{"formula": "F-terminated amorphous HfO2 (6.7 F nm⁻²)", "case": "O atom (bonded to C) of intact adsorbed CO2, adsorbate coverage of 0.84 per nm²", "xc": "r2SCAN ΔSCF on r2SCAN+rVV10 geometries", "remark": "its lab check passed, but had no case like this; one small patch, and a learned potential made the glass; the surface is metastable, as it has a lower form; a bond of the surface opens", "initial-state component of the O 1s binding energy shift with respect to the substrate line [eV]": 3.36}
{"formula": "α-cristobalite SiO2(101) surface with 4.9 single silanol groups per nm²", "case": "surface O atom (bonded to Si, and to Ge of the adsorbate; 0.3 Å below the adsorbate-free surface's top heavy atom) beside the adsorbed product of the step O-GeCl3* + Sb(SiMe3)3 → O-GeCl2(Sb(SiMe3)2)* + SiMe3Cl (earlier: GeCl4 binds at O-H and loses Cl as HCl), adsorbate coverage of 0.61 per nm²", "xc": "r2SCAN ΔSCF on r2SCAN+rVV10 geometries", "remark": "its lab check passed, but had no case like this; the product may have lower forms", "initial-state component of the O 1s binding energy shift with respect to the substrate line [eV]": 0.17}
{"formula": "pristine AlN(10-10)", "case": "O atom (in C12H10Co2O6; bonded to C, and to Al of the surface; O-C 1.19 Å, O-surface Al 2.02 Å) of reacted dicobalt hexacarbonyl tert-butylacetylene (rearranged), adsorbate coverage of 0.59 per nm²", "xc": "r2SCAN ΔSCF on r2SCAN+rVV10 geometries", "remark": "not checked against measurements; other products may be lower", "initial-state part of the O 1s shift (relative to O bonded to C in gaseous CCTBA) [eV]": 0.58}
{"formula": "hydroxyl-covered β-Ga2O3(010) slab with 5.8 terminal and 5.8 bridging OH per nm² of surface", "case": "O atom (in C2H6GaO3; bonded to O and C) of the adsorbed product of the step O-GaMe2* + O3 → O-GaMe(OOOMe)* (earlier: GaMe3 binds at O-H and loses Me as CH4), adsorbate coverage of 0.73 per nm²", "xc": "r2SCAN ΔSCF on r2SCAN+rVV10 geometries", "remark": "its lab check passed, but had no case like this; the product may have lower forms", "initial-state component of the O 1s binding energy shift with respect to the substrate line [eV]": 2.33}
{"formula": "hydroxylated hexagonal La2O3(0001), with 10.0 OH per nm²", "case": "surface O atom (bonded to H and 2 La, and to Hf of the adsorbate; level with the adsorbate-free surface's top heavy atom) beside the adsorbed product of the step O-Hf(NMe2)3* + H2O → O-Hf(NMe2)2(OH)* + HNMe2 (earlier: Hf(NMe2)4 binds at O-H and loses NMe2 as HNMe2), coverage 0.83 per nm²", "xc": "r2SCAN ΔSCF on r2SCAN+rVV10 geometries", "remark": "its lab check passed, but had no case like this; one of several forms of this termination; the surface is metastable, as it has a lower form; the substrate's O line converged slowly; the product may have lower forms", "initial-state component of the O 1s binding energy shift with respect to the substrate line [eV]": 1.36}
{"formula": "Si0.5Ge0.5(100), with OH on each dimer's Si and H on its Ge, on alternate sides of the row", "case": "O atom (bonded to Ru; one of 2 alike) of intact adsorbed RuO4, coverage 0.82 per nm²", "xc": "r2SCAN ΔSCF on r2SCAN+rVV10 geometries", "remark": "not checked against measurements; one random arrangement of the alloy; at best metastable, as a reacted form is lower; a bond of the surface opens", "initial-state contribution to the O 1s core-level shift relative to O bonded to Ru in gas-phase RuO4 [eV]": -1.64}
{"formula": "TiN(111), with a full layer of NH in the places of the next N", "case": "O atom (bonded to C and Hf; accepting an H bond from N; one of 4 alike) of intact adsorbed Hf(OMe)4, coverage 1.08 per nm²", "xc": "r2SCAN ΔSCF on r2SCAN+rVV10 geometries", "remark": "not checked against measurements; an idealized termination", "initial-state part of the O 1s shift (relative to O bonded to C and Hf in gaseous Hf(OMe)4, after adding the adsorbate-free surface's work function) [eV]": -2.11}
{"formula": "hydroxylated (001) face of anatase-phase TiO2 bearing 4.7 terminal OH groups per square nanometer", "case": "O atom (in C6H18N3O3Ti; bonded to O and C, and to Ti of the surface) of the adsorbed product of the step O-Ti(NMe2)3* + O3 → O-Ti(NMe2)2(NMeCH2-OOOH)* (earlier: Ti(NMe2)4 binds at O-H and loses NMe2 as HNMe2), adsorbate coverage of 0.78 per nm²", "xc": "r2SCAN ΔSCF on r2SCAN+rVV10 geometries", "remark": "its lab check passed, but had no case like this; the real surface's full reconstruction is left out; the product may have lower forms", "initial-state component of the O 1s binding energy shift with respect to the substrate line [eV]": 2.17}